First-principles data

| crystal | system | theory | remark | result |
|---|---|---|---|---|
| aqueous [Y(OH)2(H2O)5]⁺ | capped octahedral, singlet | B3LYP-D4/C-PCM with no outer waters | - | O-H bond length of the most positive H 0.970 Å; zero-point energy 372.1 kJ/mol; coordination number of Y 7 |
| aqueous conversion of [Ti(C4H6NO4)(OH)3(H2O)] (distorted octahedral, singlet, ligand bound by 1 amine N and 1 carboxyl O, protonated at carboxyl O) to [Ti(C4H5NO4)(OH)2(H2O)] (octahedral, singlet, ligand bound by 1 amine N and 2 carboxyl O) | balanced by liquid water; ligand, in any protonation state: L-aspartate | ωB97M-V/SMD//B3LYP-D4 with no outer waters | not checked against measurements | standard Gibbs energy change at 25 °C -17.4 kJ/mol |
| F on O's site in amorphous In-Zn oxide (In:Zn = 1:3) | at an O site originally bonded to Zn at 1.92 Å, Zn at 1.96 Å, Zn at 1.99 Å, Zn at 2.02 Å, Fermi level at the conduction band minimum, against ½F2 and ½O2 | HSE06 | a learned potential made the glass; not checked against measurements; one site in one model; includes a lasting rearrangement of the glass | formation energy (charge +1) -1.63 eV; formation energy (charge -1) 1.09 eV |
| gas-phase silylation Cu(acac)2 + SiH4 → Cu(SiH3)(acac) + Hacac | Hacac: acetylacetone (enol), acac: acetylacetonate | transition-state theory with Eckart tunneling on PBE0-D3(BJ)//ωB97X-D3(BJ) | not checked against measurements | log10 of the rate constant in cm³ molecule⁻¹ s⁻¹ (100 °C, high-pressure limit) -30.2; log10 of the rate constant in cm³ molecule⁻¹ s⁻¹ (200 °C, high-pressure limit) -26.5; log10 of the rate constant in cm³ molecule⁻¹ s⁻¹ (300 °C, high-pressure limit) -24.0; log10 of the rate constant in cm³ molecule⁻¹ s⁻¹ (400 °C, high-pressure limit) -22.2 |
| free-standing (110) slab of monoclinic (P21/c) HfO₂ with 8 cation layers | double-sided HCl adsorption, 1 per side per 38 Å² cell | r2SCAN+rVV10 | not checked against measurements | mean bond length in cation layer 1 (counted from the surface, mean of both faces) 2.122 Å; mean bond length in cation layer 2 (counted from the surface, mean of both faces) 2.129 Å; mean bond length in cation layer 3 (counted from the surface, mean of both faces) 2.119 Å; mean bond length in cation layer 4 (counted from the surface, mean of both faces) 2.125 Å |
| CF4 adsorbed on Cu(111) | - | optB88-vdW//rev-vdW-DF2 | the same calculation in rev-vdW-DF2 missed its lab check | adsorption energy (negative if bound) -0.20 eV; formation energy (against HF(g), CH4(g) and H2(g)) 2.26 eV |
| amorphous Ga-Zn oxide (Ga:Zn = 2:1) | Zn atom (neighbours O at 1.93, 1.98, 2.04 and 2.09 Å; nearest metal Ga at 2.81 Å; 4.63 Å from the defect) at an O vacancy (charge +1; the missing O was bonded to 2 Ga and 1 Zn; nearest metals Ga at 1.9 Å, Zn at 2.3 Å, Ga at 2.4 Å, Ga at 2.9 Å and Ga at 3.3 Å) | r²SCAN | a learned potential made the glass; this form is never the stable one in HSE06 | net s spin on the atom (in its PAW sphere) 0.002 electrons; net p spin on the atom (in its PAW sphere) 0.000 electrons; net d spin on the atom (in its PAW sphere) 0.003 electrons |
| two-atom system of uncharged Ge and Bi in free space | lowest-energy state found, classical scattering from the repulsive branch, as a function of c.m. collision energy | scalar-relativistic PBE0 | not checked against measurements | momentum-transfer cross section (at 100 eV) 4.99 Å²; momentum-transfer cross section (at 300 eV) 3.24 Å²; momentum-transfer cross section (at 1000 eV) 1.86 Å²; momentum-transfer cross section (at 3000 eV) 1.02 Å² |
| a single Ru adatom on bare TiN(111), ending in Ti | unreacted with the surface | r2SCAN+rVV10 | this method missed its lab check; the program warned about an electronic state; the slab's magnetism may be an artefact | binding energy against the free atom (positive if bound) 6.33 eV |
| *SiIN(CH₃)₂ → *N(CH₃)₂ + *SiI on the Si-terminated (111) facet of C54-TiSi₂ | - | harmonic transition-state theory on r2SCAN+rVV10//rev-vdW-DF2 | the same calculation in rev-vdW-DF2 missed its lab check on barriers | log10 of the forward rate constant in s⁻¹ (200 °C) 6.5; log10 of the forward rate constant in s⁻¹ (300 °C) 7.6; log10 of the forward rate constant in s⁻¹ (400 °C) 8.3 |
| monolayer In₂S₃ in the α-In₂Se₃ structure | at +4% biaxial strain, in a form with sixfold metals and the middle anion centred (AbCaB), on the polar form's lattice | r2SCAN+rVV10 | not checked against measurements | energy relative to the polar form 189.84 meV per 5-atom cell |
| surface reaction MoO₂Cl₂(ads) + SiH₃(ads) → MoO₂Cl(ads) + SiH₃Cl(ads) on Si-terminated tetragonal MoSi₂(112) | - | RPBE//rev-vdW-DF2 | only an estimate, as no saddle converged | activation barrier from the separately adsorbed reactants 2.99 eV |